We ran rev-vdW-DF2 on the elementary step N2H4* → NH2NH* + H* on the Ru(0001) surface precovered by 3.1 Me-amd nm⁻² (1.59 nm² cell, Me-amd: N,N'-dimethylacetamidinate) (remark: this method missed its lab check on clean surfaces' barriers) and found that its activation barrier from the adsorbed reactant is 0.77 eV and its reverse activation barrier from the separately adsorbed products is 1.62 eV.
When Rh(acac)3(ads) → Rh(acac)2(ads) + acac(ads) on acac-precovered Rh(111) (0.6 acac/nm²) (1.57 nm² cell, acac: acetylacetonate) is calculated with rev-vdW-DF2 (remark: this method missed its lab check on clean surfaces' barriers; an earlier saddle may be higher), the activation barrier from the adsorbed reactant is 1.53 eV.
When SiH3I(ads) → SiH3(ads) + I(ads) on NiSi(010) (Ni/Si termination, b < a < c) is calculated with RPBE//rev-vdW-DF2 (remark: it probably has a faster way to split), the activation barrier from the adsorbed reactant is 0.05 eV and the energy of the transition state relative to the gas-phase reactant is -0.19 eV.
When the reaction Ir(C2H4)2(Cp)* → Ir(C2H4)2* + (Cp)* on Ir(100) is calculated with optB88-vdW//rev-vdW-DF2 (remark: the same calculation in rev-vdW-DF2 missed its lab check; DFT didn't follow the whole path), the activation barrier from the adsorbed reactant is 0.20 eV and the energy of the transition state relative to the gas-phase reactant is -1.34 eV.
We ran rev-vdW-DF2 on Si3H8(ads) → SiH3SiH2SiH2(ads) + H(ads) on WSi2(112) (tetragonal, Si termination, O precoverage 12.9 nm⁻²) (1.24 nm² cell) (remark: this method missed its lab check on clean surfaces' barriers; the surface itself rearranges; it may split as it lands; may include a further rebuilding of the surface) and found that its activation barrier from the adsorbed reactant is 1.22 eV.
We ran RPBE//rev-vdW-DF2 on the reaction Al(N(CH3)2)2(Me-amd)* → Al(N(CH3)2)2* + Me-amd* on Al/Cu-terminated η2-CuAl(001) (axes b < c < a) (Me-amd: N,N'-dimethylacetamidinate) (remark: the barrier may be too low, as DFT didn't follow the whole path) and found that its activation barrier from the adsorbed reactant is 0.79 eV and its energy of the transition state relative to the gas-phase reactant is -0.09 eV.
We ran optB88-vdW//rev-vdW-DF2 on the reaction AlH3(N(CH3)3)* → AlH2(N(CH3)3)* + H* on Mo(110) precovered with 3.6 N(CH3)2 per nm² (1.12 nm² cell) (remark: the same calculation in rev-vdW-DF2 missed its lab check on clean surfaces' barriers; the layer rearranges into a higher form than its reference, and a lower one may exist; it may split as it lands) and found that its activation barrier from the adsorbed reactant is 0.05 eV.
We ran r2SCAN+rVV10//rev-vdW-DF2 on the reaction Sc(Me-amd)Cp2* → Sc(CH3NC(CH3)NCH2)Cp2* + H* on Al/Sc-terminated Al3Sc(111) precovered with 2.0 Me-amd per nm² (2.03 nm² cell, Me-amd: N,N'-dimethylacetamidinate) (remark: the same calculation in rev-vdW-DF2 missed its lab check on clean surfaces' barriers) and found that its activation barrier from the adsorbed reactant is 1.46 eV and its energy of the transition state relative to the gas-phase reactant is 0.56 eV.
When CH3C(C)CH(ads) → CH3CCH(ads) + C(ads) on mixed-terminated (Al/Ru) RuAl(110) is calculated with optB88-vdW//rev-vdW-DF2 (remark: the same calculation in rev-vdW-DF2 missed its lab check), the activation barrier from the adsorbed reactant is 0.90 eV.
When the on-surface step C6H6* → CHCHCHCHCHCH* at Pt(111) is calculated with r2SCAN+rVV10//rev-vdW-DF2 (remark: the same calculation in rev-vdW-DF2 missed its lab check), the activation barrier from the adsorbed reactant is 1.98 eV and the energy of the transition state relative to the gas-phase reactant is -0.60 eV.
When the reaction CH3CH2CH2CH* → CH3CH2CH2C* + H* on Mo/Si-terminated tetragonal MoSi2(110) is calculated with r2SCAN+rVV10//rev-vdW-DF2 (remark: the same calculation in rev-vdW-DF2 missed its lab check), the activation barrier from the adsorbed reactant is 0.29 eV.
When Al(CH3)2(ads) → Al(CH3)(ads) + CH3(ads) on Ni2Al3(10-11) with Al termination is calculated with optB88-vdW//rev-vdW-DF2 (remark: the same calculation in rev-vdW-DF2 missed its lab check), the activation barrier from the adsorbed reactant is 0.00 eV.
We ran rev-vdW-DF2 on the reaction W(CH3)(CH)* → W(CH3)* + CH* on W(110) (remark: this method missed its lab check) and found that its activation barrier from the adsorbed reactant is 0.92 eV.
We ran optB88-vdW//rev-vdW-DF2 on the reaction Hf(CH3O)(MeCp)2(NH)* → Hf(CH3O)(MeCp)2* + NH* on Hf/N-terminated HfN(100) (remark: the same calculation in rev-vdW-DF2 missed its lab check) and found that its activation barrier from the adsorbed reactant is 1.31 eV.
When the reaction PH* → H* + P* on Al-terminated NiAl(100) is calculated with RPBE//rev-vdW-DF2, the activation barrier from the adsorbed reactant is 0.75 eV.
When the decomposition of surface-bound SiH2I2 to surface-bound SiH2I and I on Si-terminated IrSi(011) (b < a < c) bearing an Cl precoverage of 8.9 per nm² (1.57 nm² cell) is calculated with rev-vdW-DF2 (remark: this method missed its lab check on clean surfaces' barriers; it may split as it lands; DFT didn't follow the whole path), the activation barrier from the adsorbed reactant is 0.65 eV.
When the reaction CoCp2* → Co(cyclo[CCHCHCHCH])(Cp)* + H* on Co/Si-terminated CoSi(100) precovered with 10.2 H per nm² (1.56 nm² cell) is calculated with r2SCAN+rVV10//rev-vdW-DF2 (remark: the same calculation in rev-vdW-DF2 missed its lab check on clean surfaces' barriers; the energy of spin polarization is rev-vdW-DF2's; includes a transfer of charge that depends on the cell, and is probably overstated; the slab's lower magnetic state isn't used), the activation barrier from the adsorbed reactant is 0.39 eV.
We ran optB88-vdW//rev-vdW-DF2 on the reaction Ni(tmeda)Cl* → Ni(tmeda)* + Cl* on Ni(111) (tmeda: tetramethylethylenediamine) (remark: the same calculation in rev-vdW-DF2 missed its lab check) and found that its activation barrier from the adsorbed reactant is 0.05 eV.